{"formula": "CaMgSn", "sg": "Pnma, #62", "xc": "DFT (r2SCAN)", "plasmonic quality −ε1/ε2 at 300 nm": 0.62, "reflectance at 300 nm [%]": 54, "transmittance of daylight through a film 10 nm thick [%]": 12, "contrast of the reflectance between polarisations at 300 nm [points]": 8}